| formula | space group | case | theory | remark | result |
|---|---|---|---|---|---|
| trigonal Ga2 S1 Se3 Tl2 | P3m1 | at p = 1 GPa | PBE+D3(BJ) | - | lattice constant a 3.885 Å; lattice constant c 15.78 Å; density 6.579 g/cm³; mean distance to the nearest neighbour 2.561 Å; shortest distance from Ga to its first shell of neighbours 2.508 Å; longest distance from Ga to its first shell of neighbours 2.618 Å |
| C2 Nb1 Sb1 | - | nanosheet, +2.4% in-plane uniaxial strain perpendicular to the shortest lattice vector, other dimensions fixed | PBE | - | calculated band gap 0.74 eV |
| trigonal Al2 As2 Bi1 Ga1 | P3m1 | - | LDA | - | elastic constant C33 126.1 GPa; elastic constant C44 30.63 GPa; Poisson's ratio (Hill average) 0.263; longitudinal speed of sound in a polycrystal 4.487 km/s; transverse speed of sound in a polycrystal 2.545 km/s; elastic Debye temperature 288.3 K |
| monoclinic Mn1 O5 Pb1 Sn1 | C2/m | - | r2SCAN | - | magnetic moment 0.38 μB/atom |
| CoCu | Cmmm | - | LDA | - | density of states within about 0.2 eV of the Fermi level 1.119 states/eV per atom; mean Fermi velocity 2.951 10⁵ m/s; spin polarisation near the Fermi level -65.23 %; largest spin moment on one atom 1.501 μB |
| tetragonal Ba1 Fe2 O6 Zr1 | P4/mmm | - | PET-OMat-S (machine-learned potential) | - | bulk modulus 147 GPa |
| tetragonal B2 Ga1 N4 Sc1 | P-42m | - | PET-OMat-S (machine-learned potential) | - | formation energy -0.63 eV/atom |
| monoclinic Al2 Nb1 O8 Ta1 | Cm | biaxially strained by +2.4% in the (001) plane | PBE | - | electron effective mass 1.59 m_e |
| monoclinic Ba3 Fe2 O14 Si4 | C2 | - | PBE+U | - | lattice constant a 14.84 Å; lattice constant b 8.125 Å; lattice constant c 5.293 Å; β of the conventional cell 92.00 ° |
| In3Al2As5 | Cm | - | SevenNet-0 (machine-learned potential) | - | formation energy -0.33 eV/atom |
| B6O | R-3m | +0.8% uniaxial strain along [1-100] | r2SCAN+rVV10 | - | calculated band gap 2.08 eV |
| HfTaFe4 | P63mc | - | PBE | - | formation energy -0.25 eV/atom |
| trigonal Mo2 Nb2 S7 Se1 | P3m1 | - | r2SCAN | doubtful | density of states within about 0.4 eV of the Fermi level 0.345 states/eV per atom |
| trigonal Na2 O1 Te1 | P31m | - | PBE | - | formation energy -0.92 eV/atom |
| orthorhombic lanthanum orthoniobate | Pmn2_1 | - | LAK | doubtful: it includes the strain energy of another functional's geometry | formation energy -3.16 eV/atom |
| rhombohedral Al3 Ni2 | R-3m | ε_biax = +3% in the (11-20) plane, all other strains zero | PBEsol | - | density of states within about 0.2 eV of the Fermi level 0.655 states/eV per atom; energy relative to the unstrained cell 19.16 meV/atom; mean in-plane stress, positive in tension 7.058 GPa |
| tetragonal ordered Si0.5Ge0.5 | I-4m2 | ε_biax = -2.4% in the (001) plane, all other strains zero | PBEsol | doubtful: the gap is so narrow that the bands may be inverted | hole mass (harmonic mean over directions) 0.156 m_e |
| Se4 Sn1 Zr1 | - | nanosheet, -0.5% uniaxial strain along the shortest lattice vector | PET-OMAD-S (machine-learned potential) | - | energy relative to the unstrained cell 0.184 meV/atom; uniaxial stress, positive in tension -0.288 N/m |
| rhombohedral Cr1 O4 Rb1 Sb1 | R-3 | - | PBE+U | - | calculated gap between filled and empty bands at the mesh's k-points, which can be wider than the band gap (0 if under 0.1 eV) 0.71 eV |
| rhombohedral Ga3 Ge2 | R-3m | - | optB88-vdW | - | formation energy 0.16 eV/atom |
| hexagonal Cl3 F3 Sc2 | P-6m2 | - | BLYP | doubtful | hole mass (harmonic mean over directions) 2.216 m_e |
| tetragonal Co7 Fe8 Ni1 | P4/mmm | - | PBE | - | lattice constant a 2.847 Å; lattice constant c 22.65 Å; density 8.307 g/cm³; mean distance to the nearest neighbour 2.458 Å |
| trigonal Al2 Ga1 In1 N4 | P3m1 | biaxially strained by -1% in the (11-20) plane | PBE | - | electron effective mass 0.26 m_e |
| monoclinic Ag1 Co1 Ge4 Ni2 | Pm | - | PBE | doubtful: it includes the strain energy of another functional's geometry | formation energy -0.09 eV/atom |
| Bi1 Cl4 K1 | - | nanosheet | HSE06@PBE | - | ionization potential 8.05 eV |
| PtSi2C2Sn | Imm2 | - | PET-OMat-S (machine-learned potential) | - | volume 14.4 Å³/atom |
| Co3Fe2VO8 | R-3m | - | r2SCAN | - | largest spin moment on one atom 3.900 μB |
| WTa5 | P2/m | - | PBEsol | - | volume 17.3 Å³/atom |
| monoclinic C1 O4 Si1 | C2 | at p = 5 GPa | LAK | - | calculated smallest direct gap 5.533 eV |
| trigonal Cu2 In1 O4 Sc1 | P-3m1 | - | PBE | - | density 5.352 g/cm³; mean distance to the nearest neighbour 1.922 Å; lattice constant a 3.299 Å; lattice constant c 11.55 Å; mean distance from the Sc site to its 6 nearest neighbours 2.149 Å |
| B2 nickel monoaluminide | Pm-3m | ε_[111] = +2%, uniaxial | LDA | - | density of states within about 0.2 eV of the Fermi level 0.398 states/eV per atom; mean Fermi velocity 7.228 10⁵ m/s; energy relative to the unstrained cell 4.904 meV/atom; uniaxial stress, positive in tension 6.615 GPa |
| Ru4GeSi3 | R3 | - | PBEsol | - | volume 13.2 Å³/atom |